Simulation summary

carbon substituted for silicon near the interface of SiO2 with the (1-100) face of 4H-SiC, 1.3 Å into the 4H-SiC from interface 2, at a site bonded to 3 C + 1 O by HISS (remark: one site in one model; includes a wider rearrangement of the stack; its rebonding leaves an atom further out short of a bond; the same calculation in HSE06 missed its lab check) => U_eff (q = +1) 0.93 eV